First-principles data

Calculations on Al4CuCo5 in P4/mmm with rVV10 yield a volume of 11.6 Å³/atom. With OFR2, we obtain for IrTiGe in P-6m2 a volume of 14.8 Å³/atom.